Calculated properties

[HISS] β-Si3N4 (P63/m), interstitial Ti, net spin 3 μB at charge +1 and 2 μB at charge 0 (remark: one charge is never the lowest (negative U); the carrier changes its orbital on the way; from an extrapolated curve; such barriers missed their lab check, and real ones can be far lower): classical e⁻ capture barrier (CCD curve crossing, q_initial = +1) = 0.00 eV
[HSE06 hybrid DFT] 4H-SiC (P63mc), interstitial C, net spin 0 μB at charge +2 and 1 μB at charge +1 (remark: from an extrapolated curve; such barriers missed their lab check, and real ones can be far lower): classical e⁻ capture barrier (CCD curve crossing, q_initial = +2) = 1.57 eV
[HISS] monoclinic HfO2 (#14), interstitial hydrogen (H_i), total magnetic moment 1 μB for q = 0 and 0 μB for q = -1 (remark: one charge is never the lowest (negative U); one vibration describes it poorly; the host also self-traps holes; such barriers missed their lab check, and real ones can be far lower): classical barrier for hole capture at charge state -1 (configuration-coordinate diagram) = 0.54 eV, E_b (Marcus), hole capture, q = -1 = 0.21 eV
[HISS] wurtzite GaN (#186), scandium–vacancy complex (Sc_Ga–V_Ga), total magnetic moment 1 μB for q = -2 and 0 μB for q = -3 (remark: such barriers missed their lab check, and real ones can be far lower): classical e⁻ capture barrier (CCD curve crossing, q_initial = -2) = 0.17 eV, electron capture barrier from Marcus theory (initial charge state -2) = 0.19 eV, E_b (Marcus), hole capture, q = -3 = 1.22 eV
[HSE06 hybrid DFT] beta-Ga2O3 (C2/m), As on O's site, on the O site with 4 Ga neighbours at a mean 2.01 Å, net spin 0 μB at charge +5 and 1 μB at charge +4 (remark: it has rearranged away from the named sites; the same atoms are lower as another defect; one charge is never the lowest (negative U); an unsure charge correction; the carrier changes its orbital on the way; from an extrapolated curve; such barriers missed their lab check, and real ones can be far lower): classical e⁻ capture barrier (CCD curve crossing, q_initial = +5) = 0.00 eV, electron capture barrier from Marcus theory (initial charge state +5) = 0.00 eV
[r2SCAN meta-GGA] HfSiO4 (I41/amd), vacancy of Hf, net spin 2 μB at charge +2 and 1 μB at charge +1, in a metastable form at charge +1 (remark: one charge would lose its carrier to a band; from an extrapolated curve; such barriers missed their lab check, and real ones can be far lower): classical barrier for hole capture at charge state +1 (configuration-coordinate diagram) = 0.20 eV, E_b (Marcus), hole capture, q = +1 = 0.19 eV
[HISS] α-Al2O3, bromine substituting for oxygen (Br_O), total magnetic moment 1 μB for q = 0 and 0 μB for q = -1 (remark: one charge is never the lowest (negative U); such barriers missed their lab check, and real ones can be far lower): classical e⁻ capture barrier (CCD curve crossing, q_initial = 0) = 0.04 eV, electron capture barrier from Marcus theory (initial charge state 0) = 0.04 eV
[r2SCAN meta-GGA] alpha-quartz SiO2 (P3221), Hf on Si's site next to a vacancy of O, net spin 0 μB at charge 0 and 1 μB at charge -1 (remark: the same atoms are lower as another defect; such barriers missed their lab check, and real ones can be far lower): classical e⁻ capture barrier (CCD curve crossing, q_initial = 0) = 0.07 eV, electron capture barrier from Marcus theory (initial charge state 0) = 0.07 eV
[r2SCAN meta-GGA] Si-I, tungsten substitutional (W_Si), total magnetic moment 2 μB for q = 0 and 1 μB for q = -1 (remark: one charge would lose its carrier to a band; such barriers missed their lab check, and real ones can be far lower): classical e⁻ capture barrier (CCD curve crossing, q_initial = 0) = 0.04 eV, electron capture barrier from Marcus theory (initial charge state 0) = 0.04 eV
[HSE06 hybrid DFT] HfZrO4 (#7), yttrium substituting for hafnium (Y_Hf), μ_tot(q = +1) = 2 μB, μ_tot(q = 0) = 1 μB, q = 0 in a metastable atomic configuration (remark: the same atoms are lower as another defect; the host also self-traps holes; from an extrapolated curve; such barriers missed their lab check, and real ones can be far lower): classical barrier for hole capture at charge state 0 (configuration-coordinate diagram) = 0.07 eV, E_b (Marcus), hole capture, q = 0 = 0.09 eV
[r2SCAN meta-GGA] diamond-cubic Ge (#227), cobalt substitutional (Co_Ge), total magnetic moment 2 μB for q = -1 and 3 μB for q = -2 (remark: depends on the cell's size; the carrier changes its orbital on the way; this level is far from its measurements; from an extrapolated curve; such barriers missed their lab check, and real ones can be far lower): classical barrier for hole capture at charge state -2 (configuration-coordinate diagram) = 1.04 eV
[HSE06 hybrid DFT] monoclinic ZrO2, rhenium substituting for zirconium (Re_Zr), μ_tot(q = -3) = 0 μB, μ_tot(q = -4) = 1 μB, q = -3 in a metastable atomic configuration (remark: one charge is never the lowest (negative U); a lower electronic state was found; such barriers missed their lab check, and real ones can be far lower): classical e⁻ capture barrier (CCD curve crossing, q_initial = -3) = 0.01 eV, electron capture barrier from Marcus theory (initial charge state -3) = 0.01 eV